1. Pt3RhSe8 (space group R-3m): r²SCAN+rVV10 mean Pt Bader volume 17.6 Å³, mean Rh Bader volume 15.3 Å³, mean Se Bader volume 24.2 Å³
2. BaO2Pt (space group Cmcm): r²SCAN mean Ba Bader volume 25.1 Å³, mean Pt Bader volume 20.7 Å³, mean O Bader volume 13.6 Å³
3. GdSbTe3 (space group R3m): r²SCAN+rVV10 mean Gd Bader volume 18.9 Å³, mean Sb Bader volume 26.4 Å³, mean Te Bader volume 41.1 Å³
4. CNi3Sc (space group Pm-3m): r²SCAN mean Sc Bader volume 10.1 Å³, mean Ni Bader volume 12.7 Å³, mean C Bader volume 8.6 Å³